DFT results

When the reaction Ni(acac)2* + H* → Ni(acac)* + Hacac* on Al-terminated NiAl(100) (Hacac: acetylacetone (enol), acac: acetylacetonate) is calculated with harmonic transition-state theory on RPBE//rev-vdW-DF2 (remark: the path may rise further; an H atom lies under the surface at this top, so a lower path may exist; the barrier may be far too high, as the path may not begin at the reactant's lowest pose; only an estimate, as no saddle converged), the log10 of the forward rate constant in site⁻¹ s⁻¹ at 200 °C and unit coverages is -14.1, the log10 of the forward rate constant in site⁻¹ s⁻¹ at 300 °C and unit coverages is -9.2, the log10 of the forward rate constant in site⁻¹ s⁻¹ at 400 °C and unit coverages is -5.9 and the log10 of the reverse rate constant in s⁻¹ at 300 °C, per site at unit coverages is -10.6.
We ran r2SCAN on gadolinium at the boron position in cubic AsB (remark: this charge state isn't settled) and found that its nearest-neighbor Gd-As distance (charge state +2) is 2.49 Å, its Gd displacement from the ideal lattice site, charge state +2 is 0.91 Å, its nearest-neighbor Gd-As distance (charge state +1) is 2.52 Å, its Gd displacement from the ideal lattice site, charge state +1 is 0.89 Å, its nearest-neighbor Gd-As distance (charge state 0) is 2.46 Å and its Gd displacement from the ideal lattice site, charge state 0 is 1.02 Å.
We ran HSE06 on the complex formed by magnesium at the silicon position and phosphorus at the silicon position in 4H-CSi (4H polytype, charge 0, spin 1/2, on the quasi-cubic site of Si and the quasi-cubic site of Si, about C1 symmetry, nucleus: Si with 4 C at 1.87 to 1.89 Å, 1.87 Å from the atom with the most spin) and found that its net unpaired spin inside the atomic Voronoi polyhedron is 0.006 electrons, its s contribution to the site's PAW-sphere spin magnetisation is -0.003 electrons, its p-orbital spin population in the atom's PAW sphere is -0.007 electrons and its d-orbital spin population in the atom's PAW sphere is 0.011 electrons.
When a Hf atom (in C7H11HfN; bonded to N and 5 C, and to 3 O of the surface) of the adsorbed product of the step O-H* + O-Hf(C5H5)(NMe2)2* → (O)2Hf(C5H5)(NMe2)* + HNMe2 (earlier: HfCp(NMe2)3 binds at O-H and loses NMe2 as HNMe2) on hydroxylated (001) surface of monoclinic ZrO2 with 7.5 bridging OH groups per nm² (adsorbate coverage of 0.93 per nm²) is calculated with PBEsol ΔSCF on r²SCAN+rVV10 geometries (remark: not checked against measurements; the product may have lower forms; less sure for a transition metal in a compound), the binding-energy shift of the Hf 4f7/2 photoemission line relative to the Hf site bonded to 3 N and 5 C in the gas-phase HfCp(NMe2)3 precursor is 0.72 eV.
When N2H4 on acac-precovered Rh(211) (1.7 acac/nm²) (1.78 nm² cell, acac: acetylacetonate) is calculated with rev-vdW-DF2, the smallest bond length between N of the adsorbate and Rh of the surface is 2.13 Å, the longest N–H bond in the adsorbed species is 1.04 Å and the N–N bond distance in the adsorbate is 1.48 Å.
We ran PBEsol ΔSCF on r²SCAN+rVV10 geometries on a Hf atom (in Cl3Hf; bonded to 3 Cl, and to 2 S of the surface) of the adsorbed product of the step S-H* + HfCl4 → S-HfCl3* + HCl on Ge(100)-(2×1), with one SH and one H on each dimer, and every SH on the same side of the row (coverage 0.78 per nm²) (remark: not checked against measurements; the product may have lower forms; less sure, as electrons probably drifted into a level that the hole pulls down; less sure for a transition metal in a compound) and found that its Hf 4f7/2 CLS relative to Hf coordinated to 4 Cl in an isolated HfCl4 molecule is -2.56 eV.
When an N dangling bond (backed by three Ga) near the interface of HfO2 on GaN(0001) (1.2 Å into the GaN from interface 2, the N face, (000-1), of GaN against HfO2, total charge +1, reaction: among the atoms of N-H + H on an anion, a step that breaks N-H and O-H and forms N-H and O-H) is calculated with r2SCAN (remark: one path at one site in one model; a more direct path may be much lower; not checked against measurements), the ETS − EIS is 1.34 eV and the activation energy of the reverse reaction is 1.34 eV.
When the complex formed by titanium at the aluminum position and a hydrogen interstitial in wurtzite AlN [P6_3mc] (charge -1, spin 1/2, about Cs symmetry, nucleus: Al with 4 N at 1.85 to 1.91 Å, 3.22 Å from the atom with the most spin) is calculated with DD-PBE0 on HSE06 geometries (remark: the isotropic part lacks core polarization), the isotropic component of the aluminum-27 hyperfine interaction is 11.2 MHz and the ²⁷Al anisotropic hyperfine constant b (A∥ = a + 2b) is 1.04 MHz.
We ran r²SCAN with semicore states on an O atom (bonded to 2 In, 1 Ga and 1 Zn at 1.88 to 2.53 Å) in amorphous In-Ga-Zn oxide (In:Ga:Zn = 3:1:1) (defect-free, quenched sample 6) (remark: such values missed their lab check; a learned potential made the glass; the sign means little, as η is near 1) and found that its ¹⁷O NMR quadrupolar coupling parameter C_Q is 2.82 MHz.
We ran PBEsol on Hf at the Mo/α-Al2O3 coincidence phase boundary, (110) plane of Mo against the Al-terminated (0001) plane of α-Al2O3 (A = 0.77 nm² per solute, coincidence lattice of 11:4 surface meshes, azimuthal rotation 7.1°, Al2O3 strained by 2.4% and -3.9%) (remark: not checked against measurements; an idealized interface, with no sites tried inside the Al2O3; the cell's two interfaces act on each other across the thin layer) and found that its energy change on moving the solute from a substitutional site in bulk Mo to the most stable segregation site is -1.74 eV.
When a C atom (in C5H3F6O2; bonded to 3 F and C; one of 2 alike) of reacted hexafluoroacetylacetone (enol) (turned into C5H3F6O2 (with H from the slab, on Si)) on hydrogen-passivated Si(110) surface with one H per outermost Si atom (adsorbate coverage of 0.80 per nm²) is calculated with HSE06 ΔSCF on r²SCAN+rVV10 geometries (remark: not checked against measurements; other products may be lower), the core-level C 1s binding-energy shift relative to C bonded to 3 F and C in gaseous Hhfac, a mean over 2 such atoms is -2.00 eV.
We ran B3LYP-D4/C-PCM on the aqueous-phase reaction of HF with SiH(SiH3)2-SiH3 (Si cluster model) that breaks the Si-Si bond (no added explicit water, 1 mol L⁻¹ etchant, direct reaction path bypassing any adduct) (remark: this method missed its lab check) and found that its Gibbs free energy at 25 °C of the upper point relative to the lower point (points taken from the ωB97M-V barrier) is 183.1 kJ/mol.
When reacted SiHMe3 (split into C3H9Si (on Ta) and H (on Ta)) on Ta(110) (clean surface) (adsorbate coverage of 0.81 per nm²) is calculated with r²SCAN on r²SCAN+rVV10 geometries (remark: other products may be lower), the work function of the adsorbate-covered surface is 4.09 eV.
When aqueous [Ca(C3H2O4)(OH)(H2O)5]⁻ (capped trigonal prismatic, singlet, ligand bound by 1 carboxyl O; ligand, in any protonation state: malonate) is calculated with ωB97M-V/SMD//B3LYP-D4 with 12 explicit outer waters, the intrinsic atomic orbital charge summed over the explicit outer waters is -0.38 e.
We ran r²SCAN+rVV10 on polar Pca2₁ Hf0.5Zr0.5O2 with cation-site Y and anion-site F fractions of 12.5% and 6.25% respectively (stress-free, Hf14Zr14Y4O60F4 SQS supercell, one configuration) and found that its effective coordination number around O is 3.4, its mean O bond length is 2.144 Å, its effective coordination number around F is 3.0 and its mean F bond length is 2.234 Å.
We ran PBEsol on the band of the Si-H stretch of SiH bonded to Cl and two Ir (one mode per cell) at the reacting site before the step SiH2Cl* → SiH2* + Cl* (earlier: SiH2Cl2 dissociates at its bond to Cl) on bare Ir(111) (1.0 nm² cell) (remark: one H had left the Si atom beforehand, which the equation doesn't show) and found that its mean length of the bonds involved in the stretch is 1.494 Å.
We ran rev-vdW-DF2//r²SCAN+rVV10 on the reaction Cl* + H* → HCl(g) (recombinative desorption) at two top atoms that face each other across a trough (Ga-Cl and As-H) on otherwise bare GaAs(110) (1.35 nm² slab cell) (remark: not checked against measurements) and found that its reaction energy to the separated products is 0.93 eV.
When a vacuum-separated ZrO2 (001) slab containing 6 cation planes and constructed from the antipolar orthorhombic structure (space group Pbca) (indexed on a 10.1 × 5.3 × 5.1 Å cell, clean surfaces, 1 Al substituting for Zr and 1 interstitial H per 53 Å² cell, dopants in the subsurface cation layer) is calculated with one-shot HSE06 on r²SCAN+rVV10 orbitals and geometries (remark: not checked against measurements; includes a lasting rearrangement of the host), the reaction energy for Al doping that consumes corundum and H2O and yields monoclinic ZrO2 is -0.374 eV per Al.
We ran r²SCAN with half a core hole on the O atom (of those within 4 Å) whose 1s level changes most at an O vacancy (charge +2) in amorphous phase of In-Ga-Zn-O with 4:1:1 cation stoichiometry (remark: such values missed their lab check; a learned potential made the glass; some sites include a lasting rearrangement of the glass) and found that its mean O K-edge absorption onset over the 5 sites bonded to 3 In (cross-section threshold 0.25 Mb, 1 eV broadening, calibrated to the measured ZnO peak) is 530.83 eV, its mean O K-edge absorption onset over the 6 sites bonded to 4 In (cross-section threshold 0.25 Mb, 1 eV broadening, calibrated to the measured ZnO peak) is 531.12 eV, its O K-edge onset for O bonded to 1 In + 1 Ga + 1 Zn (σ = 0.25 Mb, 1 eV broadening, calibrated to expt. ZnO peak, avg. of 4 sites) is 531.46 eV, its spectral center of mass of the oxygen K-edge XAS within 528–548 eV, after 1 eV broadening and alignment to the measured ZnO peak, mean over 31 sites is 538.46 eV, its normalized first moment of the O K-edge XAS over 528–548 eV (1 eV broadening, energy axis aligned to the experimental ZnO peak, lowest of 31 sites) is 537.91 eV and its O K-edge absorption centroid (528–548 eV, 1 eV broadening, calibrated to the measured ZnO peak, maximum over 31 sites) is 539.17 eV.
When amorphous InGaZnO4 with one added Au atom (net charge +3, Fermi energy at midgap, cell average over ground-state sites) is calculated with r²SCAN+rVV10 on r²SCAN geometries (remark: not checked against measurements; a learned potential made the glass), the solution energy relative to bulk Au is 1.28 eV and the E_sol (ref. free Au atom) is -2.54 eV.
We ran LDA + Kubo-Greenwood on PBEsol geometries on randomly placed In atoms on Si sites in NiSi [Pnma] (12.0 per 100 lattice sites, or 24% of the Si sites, atoms at rest, averaged over directions) (remark: a cell changed shape, which a film might not allow) and found that its ρ0 is 53.1 μΩ cm and its residual electrical resistivity normalized by defect concentration is 4.4 μΩ cm per % of sites.
We ran HSE06 on interstitial In near the interface of amorphous SiO2 on amorphous InGaZnO4 (model 2) (0.6 Å into the amorphous SiO2 from interface 1, bonded to 6 O at charge +3, bonded to 6 O at charge +1) (remark: one site in one model; a metastable level; this method missed its lab check) and found that its defect level (+2/+1) above EV of a-InGaZnO4 is 1.73 eV, its separation between the amorphous InGaZnO4 conduction-band edge and the +2/+1 trap level, EC − Et is 0.89 eV, its defect level (+2/+1) above EV of a-SiO2 is 3.17 eV and its separation between the amorphous SiO2 conduction-band edge and the +2/+1 trap level, EC − Et is 4.30 eV.
When an O atom (neighbours Ga at 1.87 Å (which has 4 O), Zn at 1.89 Å (3 O), Zn at 1.92 Å (3 O); 2.69 Å from the defect) at an O vacancy holding one H (charge +1; as H on metal; the missing O was bonded to 1 Ga and 2 Zn; nearest metals Ga at 1.8 Å, Zn at 1.9 Å, Zn at 2.4 Å, Zn at 3.3 Å and Zn at 3.4 Å) in amorphous GaZnO_x (Ga/Zn = 1/2) is calculated with r²SCAN ΔSCF (remark: not checked against measurements; a learned potential made the glass; without the cell's charged background, about 0.2 eV higher per unit of positive charge), the O 1s core-level shift (CLS) from the mean O binding energy in the pristine film is 0.14 eV.
When an O atom (bonded to 3 In at 2.06 to 2.18 Å) in amorphous InZnO_x (In/Zn = 5/1) (quenched, defect-free, sample ID 3) is calculated with r²SCAN with semicore states (remark: such values missed their lab check; a learned potential made the glass), the ¹⁷O NMR quadrupolar coupling parameter C_Q is 5.22 MHz.